{"compound": "gas-phase dissociation SiPhCl3⁺ → SiPhCl2⁺ + Cl", "method": "ωB97M-V//ωB97X-D3(BJ)", "remark": "not checked against measurements", "ΔE of dissociation at 0 K [eV]": 2.25}
{"compound": "adsorbed SiHSiH on Mo(321)", "method": "rev-vdW-DF2", "d_min(Si–Mo), adsorbate Si to surface Mo [angstrom]": 2.51, "d_min(H–Mo), adsorbate H to surface Mo [angstrom]": 1.90, "maximum Si-H bond length within the adsorbate [angstrom]": 1.71, "r(Si–Si) within the adsorbate [angstrom]": 2.62}
{"compound": "a-In-Ga-O (cation ratio In:Ga = 3:1)", "system": "O atom (bonded to 3 In and 1 Ga; 2.95 Å from the defect) at interstitial H (charge -1; as a hydroxyl; nearest metals In at 2.6 Å, Ga at 2.6 Å, In at 2.8 Å, In at 2.8 Å and In at 3.1 Å)", "method": "LAK on r²SCAN geometries", "remark": "such values missed their lab check; a learned potential made the glass; it may ionize in a larger cell; metals trap two of the electrons, and in HSE06 such forms are almost never as stable as charge +1; includes a lasting rearrangement of the glass", "nuclear quadrupole coupling constant C_Q of ¹⁷O [MHz]": 1.10}
{"compound": "the aqueous cleavage of the Si-N bond of Si(NH2)3-N(CH3)SiH3 (a cluster model of SiCN) by OH⁻", "system": "3 further explicit waters, etchant at 1 mol/L, associative path", "method": "r²SCAN-D4/SMD//B3LYP-D4", "remark": "this method missed its lab check", "Gibbs energy of the fourth transition state relative to the separated reactants (Si-N breaks and 2 H transfers, 25 °C) [kJ/mol]": 49.3, "Gibbs free energy of the product complex relative to the separated reactants at 25 °C [kJ mol⁻¹]": -34.5}